| crystal | space group | system | functional | remark | result | expt. |
|---|---|---|---|---|---|---|
| hexagonal KZnSb(11-20) slab | P63/mmc, #194 | 6.7 Å slab | HSE06 hybrid DFT | - | γ_surf 0.44 J m⁻² | - |
| Ca2MgAl3 | R-3m | In substituting for Al, 1 in 24 | r2SCAN meta-GGA | - | density of states within about 0.4 eV of the Fermi energy 0.495 states/eV per atom | - |
| Ta4VMo | - | thin (110)-oriented layer, thickness t ≈ 9 Å | HSE06 hybrid DFT | - | calculated VBM–CBM gap 0.00 eV | - |
| monoclinic Cu2GeSTe2 | Cm, #8 | - | DFT (PBEsol) | - | density of states within about 0.4 eV of the Fermi energy 0.298 states/eV per atom | - |
| hexagonal Nb2IrAl3 | P63/mmc, #194 | - | DFT (PBEsol) | - | density of states within about 0.4 eV of the Fermi energy 0.529 states/eV per atom | - |
| CdAs2 | I4122 | Li substituting for As, 1 in 16 | HSE06 hybrid DFT | doubtful: it includes the strain energy of another functional's geometry | ΔE_sub 1.16 eV | - |
| monoclinic SrS6 | C2/c, #15 | - | HSE06 hybrid DFT | - | formation energy per atom -0.54 eV atom⁻¹ | - |
| cubic Rb2NaAlH6 | Fm-3m, #225 | Ge substitutional on Al, sublattice concentration 1/4 | r2SCAN meta-GGA | doubtful | cell spin magnetic moment 0.481 Bohr magnetons; highest spin moment of any atom 0.054 Bohr magnetons | - |
| tetragonal EuCd11 | I41/amd, #141 | neutral Cd interstitial, 24-atom simulation cell, Cd-rich chemical potentials | PET-OMat-S (machine-learned potential) | - | formation energy 0.84 eV | - |
| chalcopyrite AgInS2 | I-42d | - | HSE06 hybrid DFT | - | a-axis length 5.915 Å; c-axis lattice parameter 11.35 Å | a = 5.828, c = 11.19 Å (chalcopyrite, 298 K, low-temperature form) |
| tetragonal Mg2AgInTe4 | I-42m, #121 | Pb substitutional on In, sublattice concentration 1/5 | AM05 | doubtful: the moment doesn't fit the electron count, so bands are partly filled on this k-mesh | cell spin magnetic moment 0.856 Bohr magnetons; highest spin moment of any atom 0.082 Bohr magnetons | - |
| trigonal WMo2VSe8 | P3m1, #156 | Bi substitutional on Mo (site 2 of 2), sublattice concentration 1/6 | HSE06 hybrid DFT | - | cell spin magnetic moment 3.394 Bohr magnetons; highest spin moment of any atom 1.300 Bohr magnetons | - |
| RbCrSe2 | R3m | - | r2SCAN meta-GGA | - | G_VRH 29.56 GPa; Young's modulus E in the Hill approximation 73.55 GPa; C11 88.90 GPa; C12 29.07 GPa; C13 25.20 GPa; C33 94.80 GPa | - |
| BaPt2CuGa4 | R-3m | neutral O interstitial, 32-atom cell | r2SCAN meta-GGA | - | density of states within about 0.4 eV of the Fermi energy 0.364 states/eV per atom | - |
| orthorhombic Co6Ga5Ge | Cmmm, #65 | neutral Ga vacancy (site 1 of 3), 36-atom simulation cell, with respect to the elemental phases | SevenNet-l3i5 (machine-learned potential) | - | formation energy 1.87 eV | - |
| LaPdZnGe2 | I-4m2 | neutral Zn-on-Pd antisite, 25-atom cell, from the pure elements | optPBE-vdW | doubtful: it includes the strain energy of another functional's geometry | formation energy 1.14 eV | - |
| triclinic Ni6Au2Sn4BiSb | P1, #1 | - | GAM | - | density of states within about 0.4 eV of the Fermi energy 0.490 states/eV per atom | - |
| Pt2Si | P31m | Co substituting for Pt (4-fold site), 1 in 18 | DFT (PBEsol) | - | ΔE_sub 0.39 eV | - |
| monoclinic Bi6Te7S | Cm, #8 | - | r²SCAN+D3(BJ) | - | density of states within about 0.4 eV of the Fermi energy 0.408 states/eV per atom | - |
| orthorhombic Fe2Pd7(0 1 0) slab | Fmmm, #69 | 11.3 Å slab | HSE06 hybrid DFT | - | calculated VBM–CBM gap 0.00 eV | - |
| hexagonal BaAuSn(11-20) slab | P63/mmc, #194 | 7.0 Å slab | r2SCAN meta-GGA | - | calculated VBM–CBM gap 0.00 eV | - |
| SrCo4Ge6 | - | thin (001)-oriented layer, slab thickness of about 8 Å, indexed in the ordered cell, Ge atoms nearest the surface replaced with Si | HSE06 hybrid DFT | - | calculated smallest valence-to-conduction band gap at the same k-point 0.257 eV | - |
| rhombohedral Li4CaSb2 | R-3m, #166 | Cd substitutional on Li (11-fold site), sublattice concentration 1/28 | r2SCAN meta-GGA | - | a-axis length 4.661 Å; c-axis lattice parameter 24.45 Å; doped-site bond distance d_avg, averaged over the 11 nearest neighbours 3.060 Å; relative change in volume per atom 0.179 % | - |
| monoclinic Ti2Se(1 0 0) slab | C2/m, #12 | 13.7 Å slab | HISS | doubtful: it includes the strain energy of another functional's geometry | γ_surf 1.06 J m⁻² | - |